La2SbP in P4/mmm | r2SCAN+rVV10 | perceptual lightness L*: 64 | CIELAB a*: 2 | yellowness (b*): -3 | CIELAB chroma: 3
AlCrNbO6 in P42nm | HSE06 | computed direct band gap: 1.66 eV
Na6AgBr8 in Fm-3m | r2SCAN+rVV10 | Vzz(Na): 0.12 ×10²¹ V/m² | Na-site field-gradient asymmetry parameter: 0.44 | Na quadrupolar coupling constant CQ (absolute value): 0.309 MHz | max. NQR freq. (Na): 0.159 MHz | Vzz(Ag): 0.00 ×10²¹ V/m²
cubic Au3Sr2Ba2 in I213, cubic | r2SCAN | DOS at the Fermi level: 0.65 per eV per atom
orthorhombic Sc4O4Se3 in Amm2, orthorhombic | r2SCAN | energy separation ΔE to the next valence band: 0.44 eV
monoclinic BiTm2Cs3Se6 in C2/m, monoclinic | r2SCAN+rVV10 | mean Bader charge on cesium atoms: 0.77 e | mean Bader charge on thulium atoms: 1.92 e | mean Bader charge on bismuth atoms: 1.20 e | mean Bader charge on selenium atoms: -1.23 e
hexagonal GaZn6Au6 in P6/mmm, hexagonal | r2SCAN | imaginary part of the interband dielectric function at 3 eV: 8.1 | imaginary part of the interband dielectric function at 5 eV: 4.7
rhombohedral SrRb4Br6 in R-3c, rhombohedral | r2SCAN+rVV10 | Rb 4p PDOS per atom integrated over occupied states: 6.0 | centre of gravity of the occupied Rb 4p states with respect to the top of the valence band: -8.97 eV | Br 4p PDOS per atom integrated over occupied states: 5.8 | centre of gravity of the occupied Br 4p states with respect to the top of the valence band: -0.70 eV
La3Pd2Al4 in C2/m | r2SCAN | imaginary part of the interband dielectric function at 3 eV: 8.2 | imaginary part of the interband dielectric function at 5 eV: 7.0
orthorhombic calcium borohydride borate (Ca3(BH4)3(BO3)) in Cmc21, orthorhombic | HSE06 | computed band-gap energy: 6.4 eV
Ca3Au3Ge in C2/m | r2SCAN | mean Bader charge on calcium atoms: 1.41 e | mean Bader charge on gold atoms: -1.29 e | mean Bader charge on germanium atoms: -0.37 e
Zr4MnCu3 in P4/mmm | r2SCAN | net spin moment: 0.1 μB/atom
triclinic MnNpO6H2 in P-1, triclinic | r2SCAN+U | mean Bader charge on manganese atoms: 1.91 e | mean Bader charge on neptunium atoms: 3.01 e | mean Bader charge on oxygen atoms: -1.02 e | mean Bader charge on hydrogen atoms: 0.61 e
rhombohedral HoCa2SbO6 in R3, rhombohedral | r2SCAN shifted to the HSE06 gap | index of refraction at 589 nm for light polarized perpendicular to the c-axis: 1.89 | RI at 589 nm (along c): 1.87
Sc4GeTe3 in I4/mmm | r2SCAN | imaginary part of the interband dielectric function at 3 eV: 9.0 | imaginary part of the interband dielectric function at 5 eV: 7.7
orthorhombic Sn3Ca2 in Cmce, orthorhombic | r2SCAN | Bader volume averaged over Ca sites: 16.4 Å^3 | Bader volume averaged over Sn sites: 38.3 Å^3